DFT results

crystal & space group & system & functional & remark & result \\
\hline
Y$_2$Sc$_5$GaN$_8$ & P4/mmm, No. 123 & ε$_{biax}$ = +2% in the (001) plane & r²SCAN & - & lowest optical-branch frequency at the BZ center (negative for an imaginary mode) -193.1 cm-1 \\
HfNbO4 & P21/m, no. 11 & - & SevenNet-l3i5 (machine-learned potential) & doubtful: it relaxed to a cell whose proportions differ from the given one's by over 8% & lowest optical-branch frequency at the BZ center (negative for an imaginary mode) 60.33 cm-1 \\
Na4LiBr5 & I4/mmm & - & GGA-PBE & - & lowest optical-branch frequency at the BZ center (negative for an imaginary mode) -102.0 cm-1; mean clamped-ion dielectric constant 2.916 \\
ordered CuBr$_{0.5}$I$_{0.5}$ & R3m, No. 160 & - & GGA-PBEsol & - & lowest optical-branch frequency at the BZ center (negative for an imaginary mode) 33.32 cm-1 \\